HSE06@PBE predicts that ordered InGa0.5Al0.5S3 [P-6m2, no. 187] (P = 2 GPa) has a calculated minimum direct energy gap of 1.199 eV.
PBE gives zinc pyroarsenate (Zn2As2O7) [C2/m, no. 12] (P = 3 GPa) a unit-cell parameter a of 6.641 Å, a unit-cell parameter b of 8.556 Å, a c lattice constant of 4.836 Å, a calculated density of 4.881 g/cc, an average nearest-neighbor distance of 1.770 Å and a mean bond length between the As site and its 4 nearest neighbours of 1.716 Å.
MACE-MPA-0 (machine-learned potential) predicts that NiRuSi2 [P2_1, no. 4] has a lowest zone-center optical phonon frequency (negative if imaginary) of 105.7 cm⁻¹.
PBE+D3(BJ) gives SnInNa2 [P6_3/mmc, no. 194] (remark: doubtful; without LO-TO splitting) a highest Γ-point phonon frequency of 175 cm⁻¹.
r2SCAN gives SbNbO4 [P-1] (on the lattice of AsNbO4) a lowest zone-center optical phonon frequency (negative if imaginary) of 55.40 cm⁻¹, an ε∞ (isotropic average) of 5.266 and an isotropically averaged refractive index n(λ → ∞) of 2.295. In experiments on unstrained SbNbO4 (stibiocolumbite, Pna21), the refractive index is 2.42 (at 589 nm, least principal value).
PBEsol predicts that Pt6Si5 [P2_1/m, no. 11] has a V/N of 15.1 Å³/atom.
PBEsol predicts that vacancy-ordered double perovskite cesium tellurium chloride has a calculated density of 3.574 g/cc, an average nearest-neighbor distance of 2.793 Å, a unit-cell parameter a of 10.40 Å and a mean bond length between the Te site and its 6 nearest neighbours of 2.540 Å. Experiment gives it a density of 3.51 g/cm³ (cubic) and a = 10.447 Å (cubic, X-ray diffraction).
MACE-MPA-0 (machine-learned potential) gives In [I4/mmm] (remark: doubtful) an energy relative to the I-43m phase of -13.11 meV/atom.
PBE gives cubic perovskite lead metastannate a Voigt–Reuss–Hill shear modulus of 81.28 GPa, a Hill-averaged Young's modulus of 206.2 GPa, a C11 of 264.6 GPa, a C12 of 90.49 GPa and a C44 of 77.65 GPa.
LDA predicts that SnReS2Se2 [P3m1, no. 156] has an electronic density of states near the Fermi level (within about 0.2 eV) of 0.515 states/eV per atom, a spin polarization around the Fermi energy of 26.81 % and a largest local magnetic moment (spin contribution) of 0.637 μ_B.
LDA predicts that InCuI4 [P-3m1, no. 164] has a V/N of 29.8 Å³/atom.
HSE06@PBE gives a free-standing 2D crystal of HfSSe a calculated minimum direct energy gap of 2.592 eV.
PBEsol predicts that α-scandium (+0.75% biaxial strain parallel to (10-10)) has a calculated band gap of 0.00 eV. In experiments on unstrained Sc (P63/mmc), the band gap is 0 eV (a metal, no gap).
LDA (VWN) gives ordered GaSe0.75S0.25 [R3m, no. 160] (+1.6% biaxial strain parallel to (0001)) a calculated minimum direct energy gap of 0.415 eV.
PBE predicts that ReMoC2Se2 [P2/m, no. 10] has a calculated band gap of 0.00 eV.
PBEsol gives beta-molybdenum digermanide (+1% biaxial strain parallel to (001)) (remark: without LO-TO splitting) a highest Γ-point phonon frequency of 264 cm⁻¹.
rVV10 predicts that iron phosphorus trisulfide (FePS3) [C2/m, no. 12] (+0.75% biaxial strain parallel to (001)) has a calculated band gap of 0.00 eV.
PBEsol gives PbGe5C2 [P3m1, no. 156] (P = 8 GPa) a unit-cell parameter a of 3.201 Å, a c lattice constant of 14.69 Å, a calculated density of 7.574 g/cc, an average nearest-neighbor distance of 2.189 Å, a distance from lead to the closest atom in its first coordination shell of 2.814 Å and a distance from lead to the furthest atom in its first coordination sphere of 3.201 Å.
PBEsol gives boron subphosphide (B6P) [R-3m, no. 166] (+1% biaxial strain parallel to (10-10)) an εs of 7.9.
PBEsol predicts that orthorhombic platinum monogermanide has an electronic density of states near the Fermi level (within about 0.2 eV) of 0.239 states/eV per atom.
PBEsol gives ordered Ga0.5Al0.5P [R3m, no. 160] (+3% biaxial strain parallel to (0001)) an εzz (z normal to the (0001) plane) of -1.451 %.
PBEsol predicts that WSiC2 [P-4m2, no. 115] has a V/N of 11.7 Å³/atom.
r2SCAN gives Ga4N3As [P3m1, no. 156] an electronic density of states near the Fermi level (within about 0.2 eV) of 0.096 states/eV per atom.
revPBE gives a sheet of C (+1% uniaxial strain in its plane, at right angles to a shortest lattice vector) (remark: doubtful: the k-mesh, or the interpolation on it, may be too coarse; without LO-TO splitting) a highest Γ-point phonon frequency of 1540 cm⁻¹.